DFT results

| compound | case | functional | remark | molecular adsorption energy (negative if bound) [eV] |
|---|---|---|---|---|
| a-Al2O3 with an OH site density of 7.2 sites/nm² | tris(dimethylamino)(methyl)silane adsorbed, 1.11 nm² cell | r2SCAN+rVV10 | not checked against measurements; one patch of a glass that a learned potential made; the slab has a lower form | -1.18 |
| clean W(110) | bis(ethylcyclopentadienyl)ruthenium adsorbed on a full inhibitor layer of acetylacetone (enol) (bound by Hacac → C5H7O2* + ½ H2; 2.7 per nm²), less one molecule per cell,, 1.48 nm² cell | rev-vdW-DF2//r2SCAN+rVV10 | not checked against measurements | -1.23 |
| amorphous SiO2 with 4.1 OH per nm² | H2O adsorbed on a full inhibitor layer of bis(dimethylamino)dimethylsilane (bound by SiMe2(NMe2)2 + H* → SiC4H12N* + C2H7N; 2.1 per nm²), 1.45 nm² cell | optB88-vdW//r2SCAN+rVV10 | r2SCAN+rVV10 missed its lab check on layers' densities and losses; one patch of a glass that a learned potential made; the slab has a lower form | -0.66 |
| β-Si3N4(0001) with 6.0 OH/nm² and 6.0 NH/nm² | bis(ethylcyclopentadienyl)ruthenium adsorbed on a full inhibitor layer of (dimethylamino)trimethylsilane (bound by SiMe3(NMe2) + H* → SiC3H9* + C2H7N; 2.0 per nm²), less one molecule per cell,, 1.50 nm² cell | r2SCAN+rVV10 | not checked against measurements; the slab has a lower form | -1.11 |
| clean Mo(110) | trimethylindium adsorbed on a full inhibitor layer of (dimethylamino)trimethylsilane (bound by SiMe3(NMe2) → SiC5H14N* + ½ H2; 2.0 per nm²), less one molecule per cell,, 1.54 nm² cell | optB88-vdW//r2SCAN+rVV10 | not checked against measurements | -0.71 |
| clean Cu(111) | SiH2I2 adsorbed on a full inhibitor layer of aniline (bound by aniline → C6H6N* + ½ H2; 5.4 per nm²), 1.48 nm² cell | rev-vdW-DF2//r2SCAN+rVV10 | not checked against measurements | -0.30 |
| pristine (100) surface of TiN | 1-hexyne adsorbed, 1.16 nm² cell | RPBE//r2SCAN+rVV10 | not checked against measurements | 0.28 |
| adsorbate-free Ge(100) with p(2×2) dimer buckling | PH3 adsorbed, 1.28 nm² cell | r2SCAN+rVV10 | - | -1.04 |
| a-TiO2 with an OH site density of 4.1 sites/nm² | bis(cyclopentadienyl)ruthenium adsorbed, 1.46 nm² cell | HSE06-D3(BJ)//r2SCAN+rVV10 | not checked against measurements; one patch of a glass that a learned potential made | -1.24 |
| amorphous WO3 with 4.1 OH/nm² (model of the native oxide on W) | RuO4 adsorbed, 1.46 nm² cell | HSE06-D3(BJ)//r2SCAN+rVV10 | not checked against measurements; one patch of a glass that a learned potential made | -0.58 |
| clean Ru(0001) | tetrakis(dimethylamido)hafnium adsorbed on a full inhibitor layer of benzotriazole (bound by benzotriazole → C6H5N3*; 1.9 per nm²), 1.57 nm² cell | rev-vdW-DF2//r2SCAN+rVV10 | not checked against measurements | -0.97 |
| Si(100)-2×1:H, with a single H on every dimer atom | tetrakis(ethylmethylamido)hafnium adsorbed, 1.18 nm² cell | HSE06-D3(BJ)//r2SCAN+rVV10 | not checked against measurements | -0.95 |
| amorphous HfO2 with 6.7 OH per nm² | tetrakis(dimethylamido)hafnium adsorbed on a full inhibitor layer of (diethylamino)trimethylsilane (bound by SiMe3(NEt2) + H* → SiC3H9* + C4H11N; 2.5 per nm²), less one molecule per cell,, 1.19 nm² cell | HSE06-D3(BJ)//r2SCAN+rVV10 | not checked against measurements; one patch of a glass that a learned potential made | -1.25 |
| a-Ta2O5 with an OH site density of 4.7 sites/nm² | trimethoxy(propyl)silane adsorbed, 1.27 nm² cell | rev-vdW-DF2//r2SCAN+rVV10 | not checked against measurements; one patch of a glass that a learned potential made; the slab has a lower form | -1.33 |